Simulation summary

compound, space group, case, method, result
Sr2CuNi3P4, "P-4m2, No. 115", -, SOGGA11, density of states within about 0.2 eV of the Fermi energy 0.488 states/eV per atom
Ag2Al5, C2/m, -, GGA-PBEsol, density of states within about 0.2 eV of the Fermi energy 0.375 states/eV per atom; polycrystalline shear modulus in the Voigt-Reuss-Hill approximation 28.11 GPa; Hill-averaged Young's modulus 76.74 GPa; polycrystalline Poisson's ratio ν (Hill average) 0.365; polycrystalline P-wave velocity 5.077 km s⁻¹; transverse wave speed c_T in a polycrystalline solid 2.342 km s⁻¹
Ta4IrCu3, "Pmmm, No. 47", "+2.25% uniaxial strain along [010], other dimensions held", optB86b-vdW, density of states within about 0.2 eV of the Fermi energy 0.769 states/eV per atom
Hf2CuAs4, "P-4m2, No. 115", -, GGA-PBEsol, density of states within about 0.2 eV of the Fermi energy 0.218 states/eV per atom
Sc5CoGa4, P4/mmm, -1% biaxial strain in the (001) plane, GGA-PBEsol, density of states within about 0.2 eV of the Fermi energy 0.452 states/eV per atom; spin polarization near the Fermi level 1.94 %; maximum atom-resolved spin moment 0.765 μ_B; E_MAE (easy axis > 0) -0.001 meV/atom; E_MCA/V (easy axis positive) -0.007 MJ/m³; orbital part of the moment on the most strongly magnetic element 0.036 μ_B
Mg2Au2Ga, "Immm, No. 71", +3% biaxial strain in the (010) plane, r²SCAN, density of states within about 0.2 eV of the Fermi energy 0.288 states/eV per atom; elastic strain energy 12.16 meV/atom; mean in-plane stress σ_∥ (positive = tensile) 3.594 GPa
Rh5Cu2, "Immm, No. 71", -1.2% uniaxial strain along [001], HSE12s, "density of states within about 0.2 eV of the Fermi energy 0.731 states/eV per atom; elastic strain energy 1.607 meV/atom; uniaxial stress (+ tensile, − compressive) -3.353 GPa"
Pt2GeSi, "P4/nmm, No. 129", on the lattice of Ni2GeSi, DFT-LDA, density of states within about 0.2 eV of the Fermi energy 0.101 states/eV per atom
Sc3FeN, "Pm-3m, No. 221", -, r2SCAN+SOC, density of states within about 0.2 eV of the Fermi energy 0.682 states/eV per atom; maximum atom-resolved spin moment 2.790 μ_B; maximum on-site orbital magnetic moment (absolute value) 0.055 μ_B
ZrTiTa2N4, "Pmm2, No. 25", +2% biaxial strain in the (001) plane, r²SCAN, density of states within about 0.2 eV of the Fermi energy 0.349 states/eV per atom; elastic strain energy 16.90 meV/atom; mean in-plane stress σ_∥ (positive = tensile) 12.41 GPa
Y2Ni3MnGe4, "P-4m2, No. 115", -, r²SCAN, density of states within about 0.2 eV of the Fermi energy 0.463 states/eV per atom; maximum atom-resolved spin moment 3.680 μ_B
IrPt4Al5, P4/mmm, -, HSEsol, density of states within about 0.2 eV of the Fermi energy 0.311 states/eV per atom
VRh, "Pmma, No. 51", -, GGA-PBEsol, density of states within about 0.2 eV of the Fermi energy 1.410 states/eV per atom; mean Fermi velocity ⟨v_F⟩ 2.800 10⁵ m/s
FeB-type TiSi, Pnma, +6.75% shear strain between [001] and [010], LAK, density of states within about 0.2 eV of the Fermi energy 0.276 states/eV per atom
KHgCl3, "Pm-3m, No. 221", -, GGA-PBEsol, density of states within about 0.2 eV of the Fermi energy 0.128 states/eV per atom; polycrystalline shear modulus in the Voigt-Reuss-Hill approximation 9.59 GPa; Hill-averaged Young's modulus 26.32 GPa; stiffness matrix element C11 54.95 GPa; stiffness matrix element C12 24.02 GPa; stiffness matrix element C44 6.89 GPa
Y4PdAu2Zn, "R-3m, No. 166", -, HSE, density of states within about 0.2 eV of the Fermi energy 0.444 states/eV per atom; polycrystalline shear modulus in the Voigt-Reuss-Hill approximation 35.28 GPa; Hill-averaged Young's modulus 92.62 GPa; stiffness matrix element C11 129.5 GPa; stiffness matrix element C12 62.57 GPa; stiffness matrix element C13 55.73 GPa